[DFT-HSE06] single germanium vacancy near the boundary between SiO₂ and (001) Si₀.₅Ge₀.₅ pseudomorphically strained to silicon, 6.2 Å from interface 2 on the Si₀.₅Ge₀.₅ side, at a site with 2 Ge and 2 Si nearest neighbours (remark: one site in one model; not converged with the cell's size; this method missed its lab check; includes rebonding): vertical transition level relative to the valence band maximum of Si₀.₅Ge₀.₅, q = -1 → -2 = 0.77 eV, reorganization energy in the final charge state, q = -1 → -2 = 0.34 eV, vertical transition level relative to the valence band maximum of Si₀.₅Ge₀.₅, q = -2 → -1 = 0.16 eV, reorganization energy in the final charge state, q = -2 → -1 = 0.27 eV, mass-weighted displacement ΔQ between charge states -1 and -2 = 9.4 amu^½ Å